DFT results

| Compound | Space group | Functional | Result |
|---|---|---|---|
| triclinic C26H26S2 | P-1 | r2SCAN+rVV10 | electron effective mass for density of states calculations 6.4 m_0; electron effective density of states (Nc) at 300 K 4.1e+20 cm^-3; energy of the next conduction band above the lowest one 0.83 eV; hole eff. mass 2.7 m_0; DOS effective mass m*_DOS (holes) 3.6 m_0; 300 K effective density of valence-band states N_V 1.7e+20 cm^-3 |
| monoclinic NaSr2YSe4 | P2/m | r2SCAN+rVV10 | electron effective mass for density of states calculations 0.68 m_0; electron effective density of states (Nc) at 300 K 1.4e+19 cm^-3; energy of the next conduction band above the lowest one 1.73 eV; hole eff. mass 0.98 m_0; DOS effective mass m*_DOS (holes) 1.2 m_0; 300 K effective density of valence-band states N_V 3.3e+19 cm^-3 |
| orthorhombic BaNd2O4 | Pnma | r2SCAN | electron effective mass for density of states calculations 0.76 m_0; electron effective density of states (Nc) at 300 K 1.7e+19 cm^-3; energy of the next conduction band above the lowest one 0.34 eV; hole eff. mass 5.0 m_0; DOS effective mass m*_DOS (holes) 5.1 m_0; 300 K effective density of valence-band states N_V 2.9e+20 cm^-3 |
| cubic Fr2MnBr6 | Fm-3m | r2SCAN+U+rVV10 | electron effective mass for density of states calculations 5.1 m_0; electron effective density of states (Nc) at 300 K 2.9e+20 cm^-3; E(next same-spin CB) − E(lowest CB) 0.18 eV; hole eff. mass 1.8 m_0; DOS effective mass m*_DOS (holes) 7.2 m_0; 300 K effective density of valence-band states N_V 4.8e+20 cm^-3 |
| triclinic C20H22N2NiO10S2 | P-1 | r2SCAN+rVV10 | electron effective mass for density of states calculations 5.3 m_0; electron effective density of states (Nc) at 300 K 3.1e+20 cm^-3; E(next same-spin CB) − E(lowest CB) 0.56 eV; energy offset to the CBM of the other spin channel 0.03 eV; hole eff. mass 29 m_0; DOS effective mass m*_DOS (holes) 10 m_0 |
| Rb3Sr2SbO6 | C2/m | r2SCAN | electron effective mass for density of states calculations 0.40 m_0; electron effective density of states (Nc) at 300 K 6.4e+18 cm^-3; energy of the next conduction band above the lowest one 2.53 eV; hole eff. mass 4.5 m_0; DOS effective mass m*_DOS (holes) 13 m_0; 300 K effective density of valence-band states N_V 1.2e+21 cm^-3 |
| rhombohedral CsTl2V3F12 | R-3m | r2SCAN+U | electron effective mass for density of states calculations 5.6 m_0; electron effective density of states (Nc) at 300 K 3.4e+20 cm^-3; E(next same-spin CB) − E(lowest CB) 0.11 eV; energy offset to the CBM of the other spin channel 1.32 eV; hole eff. mass 6.1 m_0; DOS effective mass m*_DOS (holes) 5.0 m_0 |
| Ca3Ti2O7 | Cmc21 | r2SCAN | electron effective mass for density of states calculations 2.3 m_0; electron effective density of states (Nc) at 300 K 8.7e+19 cm^-3; energy of the next conduction band above the lowest one 0.01 eV; hole eff. mass 7.4 m_0; DOS effective mass m*_DOS (holes) 14 m_0; 300 K effective density of valence-band states N_V 1.3e+21 cm^-3 |
| monoclinic NaAlGe2O6 | C2/c | r2SCAN | electron effective mass for density of states calculations 0.43 m_0; electron effective density of states (Nc) at 300 K 7e+18 cm^-3; energy of the next conduction band above the lowest one 1.81 eV; hole eff. mass 4.7 m_0; DOS effective mass m*_DOS (holes) 8.7 m_0; 300 K effective density of valence-band states N_V 6.4e+20 cm^-3 |
| monoclinic LuYO2(O2) | Cm | r2SCAN | electron effective mass for density of states calculations 7.8 m_0; electron effective density of states (Nc) at 300 K 5.5e+20 cm^-3; energy of the next conduction band above the lowest one 0.25 eV; hole eff. mass 2.3 m_0; DOS effective mass m*_DOS (holes) 4.1 m_0; 300 K effective density of valence-band states N_V 2.1e+20 cm^-3 |
| monoclinic CuGaTe4Cl4 | P21/c | r2SCAN+rVV10 | electron effective mass for density of states calculations 4.6 m_0; electron effective density of states (Nc) at 300 K 2.4e+20 cm^-3; energy of the next conduction band above the lowest one 0.00 eV; hole eff. mass 0.72 m_0; DOS effective mass m*_DOS (holes) 3.3 m_0; 300 K effective density of valence-band states N_V 1.5e+20 cm^-3 |
| orthorhombic Pb5Zr3Ti2O15 (PZT 60/40) | Cmm2 | r2SCAN | electron effective mass for density of states calculations 2.0 m_0; electron effective density of states (Nc) at 300 K 7.3e+19 cm^-3; energy of the next conduction band above the lowest one 0.21 eV; hole eff. mass 0.62 m_0; DOS effective mass m*_DOS (holes) 1.1 m_0; 300 K effective density of valence-band states N_V 2.8e+19 cm^-3 |
| cotunnite hafnium(IV) oxide | Pnma | r2SCAN | electron effective mass for density of states calculations 1.1 m_0; electron effective density of states (Nc) at 300 K 2.7e+19 cm^-3; energy of the next conduction band above the lowest one 0.92 eV; hole eff. mass 1.6 m_0; DOS effective mass m*_DOS (holes) 2.7 m_0; 300 K effective density of valence-band states N_V 1.1e+20 cm^-3 |
| orthorhombic Cs2Cu2ZrTe4 | C222 | r2SCAN+rVV10 | electron effective mass for density of states calculations 0.68 m_0; electron effective density of states (Nc) at 300 K 1.4e+19 cm^-3; energy of the next conduction band above the lowest one 0.41 eV; hole eff. mass 1.1 m_0; DOS effective mass m*_DOS (holes) 1.1 m_0; 300 K effective density of valence-band states N_V 2.9e+19 cm^-3 |
| monoclinic TeSe2 | P2 | r2SCAN+rVV10 | electron effective mass for density of states calculations 0.30 m_0; electron effective density of states (Nc) at 300 K 4e+18 cm^-3; energy of the next conduction band above the lowest one 0.93 eV; hole eff. mass 0.43 m_0; DOS effective mass m*_DOS (holes) 1.1 m_0; 300 K effective density of valence-band states N_V 3e+19 cm^-3 |
| tetragonal CoMnGaO4 | P4122 | r2SCAN+U | electron effective mass for density of states calculations 4.0 m_0; electron effective density of states (Nc) at 300 K 2e+20 cm^-3; E(next same-spin CB) − E(lowest CB) 0.00 eV; hole eff. mass 6.5 m_0; DOS effective mass m*_DOS (holes) 7.4 m_0; 300 K effective density of valence-band states N_V 5.1e+20 cm^-3 |
| monoclinic HoMoO4F | P21/c | r2SCAN | electron effective mass for density of states calculations 6.3 m_0; electron effective density of states (Nc) at 300 K 3.9e+20 cm^-3; energy of the next conduction band above the lowest one 0.00 eV; hole eff. mass 3.4 m_0; DOS effective mass m*_DOS (holes) 4.4 m_0; 300 K effective density of valence-band states N_V 2.3e+20 cm^-3 |
| monoclinic RbNaTl2Br4 | P2/m | r2SCAN+rVV10 | electron effective mass for density of states calculations 0.92 m_0; electron effective density of states (Nc) at 300 K 2.2e+19 cm^-3; energy of the next conduction band above the lowest one 0.50 eV; hole eff. mass 1.4 m_0; DOS effective mass m*_DOS (holes) 1.5 m_0; 300 K effective density of valence-band states N_V 4.5e+19 cm^-3 |
| orthorhombic LaNbNi2Sn2 | Pmn21 | r2SCAN | electron effective mass for density of states calculations 2.1 m_0; electron effective density of states (Nc) at 300 K 7.4e+19 cm^-3; energy of the next conduction band above the lowest one 0.00 eV; hole eff. mass 1.1 m_0; DOS effective mass m*_DOS (holes) 3.1 m_0; 300 K effective density of valence-band states N_V 1.4e+20 cm^-3 |
| monoclinic Cs6HBr2Cl3 | C2/m | r2SCAN+rVV10 | electron effective mass for density of states calculations 1.0 m_0; electron effective density of states (Nc) at 300 K 2.5e+19 cm^-3; energy of the next conduction band above the lowest one 0.02 eV; hole eff. mass 16 m_0; DOS effective mass m*_DOS (holes) 10 m_0; 300 K effective density of valence-band states N_V 7.9e+20 cm^-3 |
| monoclinic TcSbO2F8 | P21/c | r2SCAN+rVV10 | electron effective mass for density of states calculations 24 m_0; electron effective density of states (Nc) at 300 K 2.9e+21 cm^-3; energy of the next conduction band above the lowest one 0.00 eV; DOS effective mass m*_DOS (holes) 25 m_0; 300 K effective density of valence-band states N_V 3.1e+21 cm^-3; valence-band separation E_v1 − E_v2 0.00 eV |
| rhombohedral RbCd4P3 | R-3m | r2SCAN+rVV10 | electron effective mass for density of states calculations 0.10 m_0; electron effective density of states (Nc) at 300 K 8e+17 cm^-3; energy of the next conduction band above the lowest one 0.79 eV; hole eff. mass 0.47 m_0; DOS effective mass m*_DOS (holes) 0.96 m_0; 300 K effective density of valence-band states N_V 2.3e+19 cm^-3 |
| monoclinic SmCoB5O10 | P21/c | r2SCAN+U | electron effective mass for density of states calculations 26 m_0; electron effective density of states (Nc) at 300 K 3.4e+21 cm^-3; E(next same-spin CB) − E(lowest CB) 0.00 eV; energy offset to the CBM of the other spin channel 1.97 eV; hole eff. mass 32 m_0; DOS effective mass m*_DOS (holes) 9.8 m_0 |
| rhombohedral AgHgF3 | R3c | r2SCAN | electron effective mass for density of states calculations 0.41 m_0; electron effective density of states (Nc) at 300 K 6.6e+18 cm^-3; energy of the next conduction band above the lowest one 3.77 eV; hole eff. mass 8.3 m_0; DOS effective mass m*_DOS (holes) 15 m_0; 300 K effective density of valence-band states N_V 1.4e+21 cm^-3 |